Calculations on CuFeCl3Br (space group P1) with HSE06 yield a formation energy of -0.95 eV per atom.
With vdW-DF-cx, we obtain for Ni2Au3CuSn6 (space group P-31c) (remark: doubtful: it includes the strain energy of another functional's geometry) a formation energy of -0.12 eV per atom.
With PBEsol, we obtain for VLiTe2 (space group P-6m2, no. 187) a formation energy of -0.42 eV per atom.
Calculations on Pb2Zn2SeTe3 (space group Pmm2) with LDA (remark: doubtful: it includes the strain energy of another functional's geometry) yield a formation energy of -0.23 eV per atom.
With LDA, we obtain for Ca2Al3Ga5 (space group P2) (remark: doubtful: it includes the strain energy of another functional's geometry) a formation energy of -0.33 eV per atom.
Calculations on GaFeCu2Se4 (space group I-42m, no. 121) with r²SCAN (remark: doubtful: it includes the strain energy of another functional's geometry) yield a formation energy of -0.44 eV per atom.
Calculations on CoInF6 (space group R-3, no. 148) with rMS-RPBEl (remark: doubtful: it includes the strain energy of another functional's geometry) yield a formation energy of -1.93 eV per atom.
Calculations on Au2Ca4O (space group P21/m, no. 11) with PBEsol yield a formation energy of -1.24 eV per atom.
With AM05, we obtain for Al2B6N5P3 (space group P3m1, no. 156) (remark: doubtful: it includes the strain energy of another functional's geometry) a formation energy of -0.64 eV per atom.
With OFR2, we obtain for InAgSr6 (space group I4/mmm, no. 139) (remark: doubtful: it includes the strain energy of another functional's geometry) a formation energy of -0.17 eV per atom.
With PBEsol, we obtain for Au3Ni3Sc5Mg (space group Imm2, no. 44) a formation energy of -0.60 eV per atom.
Calculations on Ni2Cu2TiLa (space group P-3m1, no. 164) with HSE06 (remark: doubtful: it includes the strain energy of another functional's geometry) yield a formation energy of -0.15 eV per atom.
With SevenNet-l3i5 (machine-learned potential), we obtain for LiKRbP (space group P21/m, no. 11) a formation energy of -0.35 eV per atom.
Calculations on H2Mn2O3 (space group P-3m1, no. 164) with RPA@r2SCAN (remark: not the ground state; doubtful: it includes the strain energy of another functional's geometry) yield a formation energy of -1.57 eV per atom.
With r2SCAN+SOC, we obtain for Ba2Pd4AuBi3 (space group P-4m2) a formation energy of -0.62 eV per atom.
Calculations on Hg3Zn2SeTe4 (space group Immm, no. 71) with PBEsol yield a formation energy of -0.11 eV per atom.